Computed values

[DFT-r2SCAN] InSbTe2 (space group R3m), (01-15) surface: surface formation energy = 0.18 J m⁻²
[r²SCAN+U] double perovskite Ba2NiMoO6 (space group Fm-3m), (331) surface (remark: may be polar): surface formation energy = 1.17 J m⁻²